Simulation summary

r2SCAN on r2SCAN+rVV10 geometries gives a C atom (in a molecule with no bond to the surface; bonded to 2 H, N and C; one of 4 alike) of intact adsorbed SiH2(NEt2)2 on amorphous SiO2 with 4.1 Si-CH3 groups/nm² (adsorbed at an areal density of 0.69/nm²) (remark: one small patch, and a learned potential made the glass) an atoms-in-molecules (AIM) charge on C in the ground state of 0.43 e, a Bader charge of C with the core hole (hole charge included) of -0.71 e, a gain in QTAIM electron population of the adsorbate due to the core hole (exaggerates the charge transfer) of 0.05 and a max–min spread in initial-state C 1s chemical shifts among like atoms of 0.24 eV.